TM predicts that vacancy-ordered double perovskite cesium titanium(IV) bromide has an average volume per atom of 33 Å3/atom. TM gives Ti₃S₂O₄ (C2/m, no. 12) (remark: doubtful: it includes the strain energy of another functional's geometry) a ΔE_mix vs. P-3m1 TiS₂ and P-3m1 TiO₂ of 12.23 meV per atom. HSE06 hybrid DFT predicts that Na3Li5S4 (Pm) has a mean interatomic distance between lithium and its 3 nearest neighbouring atoms of 2.487 angstrom and a mean interatomic distance between sodium and its 3 nearest neighbouring atoms of 2.754 angstrom. HSE06 hybrid DFT gives SrCd₃O₄ (Pm-3m, no. 221) an enthalpy of formation of -1.4 eV atom⁻¹.